crystal, theory, remark, result
"InP0.6875Sb0.3125/CdSe heterojunction, strained to GaSb (110)", HSE06 with spin–orbit coupling, -, calculated Eg(InP0.6875Sb0.3125) 0.545 eV
"In0.4375Ga0.5625Sb/Al0.9375Ga0.0625Sb heterojunction, strained to Al0.75Ga0.25Sb (110)", HSE06 with spin–orbit coupling, -, calculated Eg(In0.4375Ga0.5625Sb) 0.341 eV
"In0.25Ga0.75Sb/In0.75Al0.25As0.6875Sb0.3125 heterojunction, strained to InP0.75Sb0.25 (110)", HSE06 with spin–orbit coupling, -, calculated Eg(In0.25Ga0.75Sb) 0.429 eV
"InAs0.5Sb0.5/AlSb heterojunction, strained to InAs0.6875Sb0.3125 (001)", HSE06 with spin–orbit coupling, a layer has next to no gap, calculated Eg(InAs0.5Sb0.5) 0.040 eV
"In0.375Ga0.625P0.375Sb0.625/Zn0.75Cd0.25Se heterojunction, strained to InP (110)", HSE06 with spin–orbit coupling, -, calculated Eg(In0.375Ga0.625P0.375Sb0.625) 0.734 eV
"In0.3125Al0.6875N/GaN heterojunction, strained to GaN (0001)", HSE06 with spin–orbit coupling, the electron barrier from the first layer into the second missed its lab check, calculated Eg(In0.3125Al0.6875N) 3.204 eV